Simulation summary

Rh (Fm-3m), solute Ni on the (111) surface, unreconstructed, with the B step (close-packed, with a triangular microfacet), on the vicinal (332) surface with terraces 12.3 Å wide, one Ni per 8.0 Å of step, with Ni in place of a step-edge Rh atom by RPBE on rescaled PBEsol geometries => Ni site moment, m(Ni) 0.4 μ_B